[GGA-PBEsol] PdSbSe (space group P213), S atom occupying a Se lattice site (S_Se), 1 in 8: lattice constant a = 6.295 Å, mean distance from the doped site to its 4 nearest neighbours = 2.546 Å, change in volume per atom = -0.797 %